r2SCAN ΔSCF predicts that an In atom (with a share of the trapped electrons; neighbours O at 2.10, 2.21, 2.22 and 2.24 Å; nearest metal In at 2.80 Å; 4.08 Å from the defect) at interstitial H (charge -1; as a hydroxyl; nearest metals Ga at 2.4 Å, Ga at 2.5 Å, Zn at 2.5 Å, Ga at 2.6 Å and In at 2.7 Å) in a-InGaZnO4 (cooling rate 3 K/ps) (remark: not checked against measurements; a learned potential made the glass; metals trap two of the electrons, and in HSE06 such forms are almost never as stable as charge +1; includes a lasting rearrangement of the glass; without the cell's charged background, about 0.2 eV higher per unit of positive charge) has a core-level In 3d binding-energy shift (relative to its element's mean in the defect-free film) of -0.14 eV. HSE06 ΔSCF on r2SCAN geometries gives C on O's site next to F on O's site in bixbyite In2O3 (space group Ia-3) (charge +1, atom: In with 4 O at 2.16 to 2.26 Å, 1 C at 2.20 Å and 1 F at 2.44 Å, 2.2 Å from the defect) (remark: such values missed their lab check, which had only other elements) a core-level In 3d binding-energy shift (relative to the same site in the perfect crystal) of 0.05 eV and a core-level In 3d binding-energy shift (relative to the mean over In's sites in the perfect crystal) of 0.00 eV.